clean (001) surface of silicon with 2×1 periodicity, reaction SiH3Cl(g) → SiH2Cl* + H* (dissociative adsorption) at the two atoms of one dimer (bare Ge and bare Ge), 2.36 nm² supercell / transition-state theory on HSE06-D3(BJ)//r²SCAN+rVV10 (remark: r2SCAN+rVV10 missed its lab check on barriers) / log10 of the surface reaction rate constant in s⁻¹, starting from the adsorbed state, at 800 °C: 9.2 / log10 of the surface reaction rate constant in s⁻¹, starting from the adsorbed state, at 1000 °C: 9.6
EtOH adsorbed on bare NiSi(010), in the setting Pnma, whose b is the shortest axis, coverage 0.89 per nm², intact / rev-vdW-DF2 (remark: the thin slab distorts; the surface is metastable, as it has a lower form) / shortest bond from adsorbate O to surface Si: 1.88 Å
clean Si(111)-2×2 with adatoms, band of the Si-Si stretch of SiH3 bonded to Si (mixed with the motion of the slab's own bonds; one mode per cell) at the reacting site after the step SiH4(g) → SiH3* + H* (at an adatom and the nearest rest atom (bare Si and bare Si)), 1.5 nm² cell / r²SCAN+rVV10 (remark: the product may have lower forms) / mean length of the bonds involved in the stretch: 2.343 Å / longitudinal interatomic force constant (Cartesian IFC) of the bond: 8.8 eV/Å² / contribution of the assigned motion to the band: 76 %
thermal ALD of Al3Ti on Al-terminated Al3Ti(110) from TiBr4, then Al(N(CH3)2)3, then H2, doses: 10 Pa for 2 s then 100 Pa for 10 s then 100 Pa for 10 s, with 5 s purges / a mean-field microkinetic model on r²SCAN+rVV10//rev-vdW-DF2 (worse than guessing on published processes) (remark: this model missed its lab check; saturation is unsure, as dense layers rebuild the surface; no growth of Al3Ti, with solid TiC favoured; that may be false, as this functional puts deposition too far uphill; not yet steady; the outcome rests on a by-product's vapour pressure, which is very unsure) / net growth per cycle of aluminum at a deposition temperature of 200 °C: -0.0052 atoms/nm² / net growth per cycle of titanium at a deposition temperature of 200 °C: -0.032 atoms/nm²
reaction Ta(C2H5)Cl4* + H* → TaCl4* + C2H6* on Al-terminated Al3Ta(110) / optB88-vdW//rev-vdW-DF2 (remark: the same calculation in rev-vdW-DF2 missed its lab check; a lower minimum lies just before the saddle) / activation barrier with respect to the separately adsorbed reactants: 0.30 eV
(101) surface of α-cristobalite SiO2 with 4.9 Q³ silanols/nm², band of the skeletal bend at C bonded to Mo and O (mixed with the skeletal bend at Mo bonded to five C and O; the 2nd highest in wavenumber of 4 such; 3 modes per cell) at the reacting site after the step Mo(CO)6 → Mo(CO)5* + CO, 1.6 nm² surface cell / GGA-PBEsol (remark: such values missed their lab check in r2SCAN+rVV10; the product may have lower forms) / ω_harm (intensity-weighted mean): 544 cm^-1
N-for-O substitution in a freestanding monolayer of SnO / r²SCAN+rVV10 / most stable charge state for E_F at midgap: -1 e
LaAg2In (#225), r²SCAN geometry / r²SCAN + SOC + Boltzmann transport with a constant mean free path (remark: the same calculation in r2SCAN missed its lab check; the lattice has imaginary phonons at 295 K in one or more functionals) / ordinary Hall coefficient R_0 in the weak-field limit at 295 K (negative for electron-like carriers): 3.31 ×10⁻¹⁰ m³/C
a-InGaZnO4 obtained at a quenching rate of 3 K ps⁻¹, O atom (bonded to 1 In, 2 Ga and 1 Zn; 3.53 Å from the defect) at interstitial H (charge -1; as a hydroxyl; nearest metals Zn at 2.5 Å, Ga at 2.7 Å, Ga at 2.8 Å, Zn at 2.8 Å and In at 2.9 Å) / r²SCAN (remark: such values missed their lab check; a learned potential made the glass; metals trap two of the electrons, and in HSE06 such forms are almost never as stable as charge +1) / C_Q(¹⁷O): 3.02 MHz / quadrupole asymmetry parameter η: 0.65
reaction NbH2(g) + e⁻ → NbH⁺(g) + H(g) + 2e⁻ / CCSD(T)//ωB97X-D3(BJ) (remark: not checked against measurements) / 0 K thermochemical limit for the reaction: 9.77 eV
aqueous cleavage of the Si-C bond of Si(OH)3-CH2SiH3 (a cluster model of SiC or SiCO) by water (helped by ethylenediamine), 3 additional explicit water molecules, 1 M etchant, associative mechanism / B3LYP-D4/C-PCM (remark: this method missed its lab check) / free-energy increase ΔG at 25 °C between the two states identified by ωB97M-V as setting the barrier: 127.5 kJ/mol
reaction Sn(CH3)(OH)2-OSn(OH)2CH3 + HBr (aqueous Sn–O cleavage, tin-oxo resist cluster model), microsolvated by 3 additional H2O, c(preassociated etchant) = 1 mol/L, entering ligand first adds to the metal center / r²SCAN-D4/SMD//B3LYP-D4 (remark: this method missed its lab check; the change with temperature is unreliable; rough, as its top isn't a saddle; the metal has fewer neighbors than in many solids, so may react far more easily than its film; the metal may hold too few waters; ωB97M-V's barriers on metals are below measured ones; forms with a further bridge, which can be much lower, were left out) / log10(k_Eyring/s⁻¹) per bond at 80 °C with 1 mol/L pre-associated etchant: 6.2